First-principles data

KRh2P2 (I4/mmm), (100) surface, 7.8 Å film / r2SCAN / surface formation energy: 1.1 J m⁻²
Nb3GaC (Cmcm, #63) / r²SCAN+SOC / N(E) within ~0.4 eV of EF: 0.417 states/eV per atom
K2MgGeSe4 (I-42m), (100) surface, 11.9 Å film / HSE06 / mean nearest-neighbor separation: 2.643 Å / film thickness (nucleus to nucleus): 10.76 Å / separation of the closest pair of atoms: 2.365 Å
Pd3Ge4 (R-3m, #166), substitutional Co impurity at the Pd site (next to 7 Ge and 1 Pd), 1/12 substitution / HSE06 / substitution energy E_sub: 0.9 eV
Au5Ag4Ge (P4/mmm), (101) surface, 5.7 Å film / PBEsol / workfunction: 4.8 eV
CrCo5 (Cm) / MEAM (force field) / lowest optical phonon frequency at Γ (imaginary shown as negative): 114.3 cm-1
Co3NiAs3S5 (R3, #146), substitutional Cu impurity at the Co site, 1/6 substitution / SevenNet-0 (machine-learned potential) / substitution energy E_sub: 1.2 eV
AlB3P3As (Pm), neutral B vacancy (next to 4 P), 32-atom cell, from the pure elements / N12 (remark: doubtful: it includes the strain energy of another functional's geometry) / formation energy: 2.6 eV